formula, system, theory, (2+/+) charge transition level above the VBM [eV], (+/0) charge transition level above the VBM [eV], (0/2-) charge transition level above the VBM [eV]
monoclinic HfO₂, Cuᵢ-Y_Hf complex, PBE0, 1.23, 3.06, 5.42